DFT results

Formula; Symmetry; Method; Remark; Maximum zone-center phonon frequency (no LO-TO splitting) [cm^-1]
KScNb2O6; P4/mmm, No. 123; PBEsol; without LO-TO splitting; 796